Computed values

Crystal  Symmetry  Functional  Cell volume per atom [Å3/atom]
D022 niobium trialuminide  I4/mmm, No. 139  DFT (LDA)  15.3